Computed values

Crystal & Symmetry & Case & Theory & Remark & Magnetization M [μB/atom] \\
\hline
VMnAl$_2$ & No. 216 & (110) surface, 8.3 Å film & HSE06 & doubtful & 0.27 \\
CoNi3Cu2 & P3m1 & (11-20) surface, 6.2 Å film & r2SCAN & - & 0.69 \\
AgSnZnMnSe$_4$ & No. 5 & - & r2SCAN & - & 0.50 \\
MgLa$_2$VO$_6$ & No. 148 & (11-20) surface, 11.1 Å film & HSE06 & - & 0.10 \\
InMnF$_3$ & No. 40 & (100) surface, 8.1 Å film & optB88-vdW & not the ground state & 1.00 \\
Co$_2$AgCu & No. 139 & (100) surface, 8.9 Å film & LDA & - & 0.90 \\
Co$_3$CuAu$_4$In$_4$ & No. 10 & - & PBEsol & - & 0.13 \\
PrCd$_2$ & No. 191 & - & HSE06 & - & 0.96 \\
Co$_3$Pt$_4$Cu & No. 123 & (110) surface, 9.5 Å film & PBEsol & - & 0.91 \\
Ti$_2$MoGe$_2$Si$_4$ & - & (001)-oriented slab, about 13 Å thick (on the ordered crystal's own axes), with Sn for the outermost Si & HSEsol & - & 0.18 \\
Pt$_2$Pd$_2$Ni$_5$ & No. 12 & (100) surface, 5.2 Å film & HSE06 & - & 0.75 \\
NiAgF$_2$ & No. 166 & - & HSE06 & - & 0.50 \\
FeCo$_2$Ni & No. 99 & (110) surface, 5.2 Å film & PBEsol & - & 1.72 \\
Hf$_2$FeCu & No. 225 & - & r2SCAN & - & 0.08 \\
MoCr & No. 227 & (001) surface, 12.0 Å film & HSE06 & doubtful & 0.42 \\
CaPdMnGe$_2$ & No. 119 & (100) surface, 6.2 Å film & r2SCAN & - & 0.80 \\
WCoPt$_2$ & No. 139 & (100) surface, 5.7 Å film & BEEF-vdW & - & 0.47 \\
V2TiMoO8 & Immm & (010) surface, 9.8 Å film & LDA & - & 0.24 \\
Cr$_3$CAs & No. 63 & (110) surface, 8.4 Å film & r2SCAN & not the ground state; doubtful & 1.00 \\
CuMoO$_4$ & No. 63 & (110) surface, 4.8 Å film & HISS & - & 0.17 \\
CoPt$_2$Ni & No. 166 & (11-20) surface, 5.3 Å film & vdW-DF-cx & - & 0.88 \\
CrMoPt2Ni12 & Cmmm & - & r2SCAN & - & 0.57 \\
NbMoCo$_4$ & No. 164 & (10-10) surface, 12.1 Å film & r2SCAN & doubtful & 1.01 \\
Pt4Ni4Ga & I4/mmm & (110) surface, 11.1 Å film & HSE06 & doubtful: the cells may be in different spin or electronic states, so their differences needn't come from the stated change & 0.50 \\
Fe$_6$CoPt$_2$Ni & No. 99 & (110) surface, 3.8 Å film & PBEsol & - & 2.05 \\
Pt5Ni & P-62m & (10-10) surface, 4.1 Å film & r2SCAN & - & 0.73 \\
hexagonal potassium hexafluorouranate(IV) & P-62m & - & HISS & - & 0.22 \\
Ca$_2$MgCoS$_4$ & No. 25 & - & HSE06 & - & 0.37 \\
Fe$_6$PdPt$_3$Ni$_4$ & No. 1 & - & r2SCAN & - & 1.60 \\
triclinic CuWO$_4$ & No. 2 & (110) surface, 10.3 Å film & HISS & not the ground state & 0.17 \\
Cs$_2$OsCl$_6$ & No. 225 & (111) surface, 11.7 Å film & PBEsol+SOC & - & 0.17 \\
Cs$_4$RuO$_4$ & No. 87 & (001) surface, 11.8 Å film & HSEsol & not the ground state & 0.22 \\